Simulation summary

We ran rev-vdW-DF2 on adsorbed Ti(CH3)Cl3 on the silicon-terminated (111) surface of C54-phase TiSi2 already bearing 10.3 chlorine adatoms per square nanometer (supercell area of 1.36 nm²) (remark: the surface itself rearranges; the layer rearranges into a lower form than its reference; it may split as it lands; the layer has a lower arrangement that the search missed; may include a further rebuilding of the surface) and found that its Ti-C bond length within the adsorbate is 2.04 Å, its C-H bond length within the adsorbate is 1.10 Å and its longest Ti-Cl bond length within the adsorbate is 2.20 Å.